Calculated properties

r2SCAN with HSE06 band edges predicts that an Al_Zn center in LN-type TiZnO3 (remark: further charges may be stable) has a spectral width of the emission at T = 300 K (h⁺ capture, initial q = 0) of 0.60 eV.